Calculated properties

## NiBrI (R3m, #160)
vdW-DF-C09 results
remark: doubtful: the gap is so narrow that the bands may be inverted
harmonic average of the effective mass of holes over crystal directions: 0.723 mₑ

## Mo₄SeTe₇ (Pm, #6), +3% biaxial strain in the (001) plane, other dimensions held
DFT (LDA) results
harmonic average of the effective mass of holes over crystal directions: 1.185 mₑ